First-principles data

At the r2SCAN level, Cl on O's site in a stack of amorphous HfO2 and amorphous SiO2 between TiN(001) electrodes with 1.7 more O per nm² (2.4 Å from the outermost electrode plane at interface 1 (with a-HfO2), site bonded to 2 Hf and 1 Ti, 8.6×10¹³ cm⁻²) (remark: one site in one model; includes a wider rearrangement of the stack; not checked against measurements) shows an E_f(EF,electrode) relative to molecular Cl2 and molecular O2 of 4.67 eV.
At the HSE06 on r²SCAN geometries level, a Ga atom (bonded to 4 O; 3.50 Å from the defect) at an O vacancy holding one H (charge -1; as H on metal; the missing O was bonded to 1 Ga and 3 Zn; nearest metals Ga at 1.5 Å, Zn at 1.7 Å, Zn at 1.8 Å, Zn at 2.0 Å and Ga at 3.3 Å) in amorphous Ga-Zn-O with Ga:Zn = 1:1 (remark: such values missed their lab check; a learned potential made the glass; metals trap two of the electrons, and in HSE06 such forms are almost never as stable as charge +1) shows a nuclear quadrupole coupling constant C_Q of ⁷¹Ga of 13.7 MHz.
According to HSE06-D3(BJ)//r²SCAN+rVV10, the reaction BH3(g) → BH2* + H* (dissociative adsorption) at neighbouring atoms of two dimers in one row (bare Ge and bare Ge) on clean Si(001)-2×1 (2.36 nm² cell) (remark: r2SCAN+rVV10 missed its lab check on barriers; a higher saddle may lie on the way) has an activation energy with respect to the adsorbed reactant of 1.06 eV, an ETS relative to separated reactants of -0.78 eV and a reverse barrier of 0.29 eV.
At the HSE06 on r²SCAN geometries level, an O atom (bonded to 1 In and 3 Zn; to 2 In and 2 Zn without the defect; 1.81 Å from the defect) at an O vacancy (charge +2; the missing O was bonded to 4 Zn; nearest metals Zn at 1.7 Å, Zn at 2.1 Å, Zn at 2.9 Å, Zn at 2.9 Å and Zn at 3.0 Å) in amorphous In-Zn-O with In:Zn = 1:5 (remark: such values missed their lab check; a learned potential made the glass) shows a ¹⁷O NMR quadrupolar coupling parameter C_Q of 4.03 MHz.